DFT results

monoclinic Ga4 Se4 Si7 [C2] was studied in DFT (PBE), where its net magnetization equals 0.00 Bohr magnetons per atom.